Computed values

Mg17Ga12 (I-43m)
functional: r²SCAN, from the optical spectrum
plasma energy of the free electrons: 3.98 eV

CdBi$_{4}$ (P2$_{1}$/c)
functional: r²SCAN+rVV10
bulk modulus: 31 GPa

YTaRu$_{2}$Os$_{2}$Sn$_{2}$ (P$\bar{4}$m2)
functional: r2SCAN
bulk modulus: 208 GPa

HfRuP8 (P-31c)
functional: r2SCAN
formation energy: -0.49 eV per atom

Y$_{3}$Au$_{3}$BiSb$_{3}$ (R3c)
functional: r²SCAN+rVV10
calculated band gap: 0.75 eV

MgNb6In2 (I4/mmm), spin-orbit: if heavy
functional: anisotropic Eliashberg theory in r²SCAN
superconducting temperature by anisotropic Eliashberg theory in r2SCAN, with any correction for spin-orbit coupling: 5.2 K

SiP(10$\bar{1}$) (Pm)
functional: r2SCAN
surface energy: 0.67 J/m²

TaSbO$_{4}$ (Pna2$_{1}$)
functional: r²SCAN+rVV10
formation energy: -2.47 eV per atom

Gd$_{2}$Y$_{2}$O$_{4}$TeF$_{2}$ (P2$_{1}$/c)
functional: Meep, on r²SCAN with the gap of HSE06
wire-grid extinction ratio at 193 nm: 38.5 dB
wire-grid transmittance at 193 nm: 29 %

(SF$_{3}$)(BF$_{4}$) (R3)
functional: optB86b-vdW
formation energy: -2.24 eV per atom
measured: (SF3)(BF4) (phase not stated): formation enthalpy -2025 kJ/mol (298 K)

Rb$_{3}$Ag$_{2}$GaSeS$_{3}$ (P2$_{1}$/c)
functional: HSE06
calculated band gap: 2.90 eV

LiTi$_{6}$C$_{5}$O$_{2}$ (R$\bar{3}$m)
functional: PBEsol
phonon-limited resistivity at 300 K along the best direction: 18.58 μΩ cm
ratio of the highest to the lowest resistivity by direction: 42.78
phonon-limited resistivity at 77 K by Ziman's formula: 1.06 μΩ cm
rise of the phonon-limited resistivity with temperature at 300 K: 0.541 % per K
Drude lifetime of the electrons at 300 K: 20.0 fs
plasma energy in PBEsol: 2.98 eV